First-principles data

Crystal  Case  Theory  Remark  Energy with respect to 0.5 SrTiO3 + 0.5 SrHfO3 in their perovskite phases [meV per formula unit]
(111) superlattice composed of the perovskites SrTiO3 and SrHfO3  alternating layers 1 and 1 cation planes thick, mechanically free  HSE06 on r²SCAN+rVV10 geometries  not checked against measurements  59.4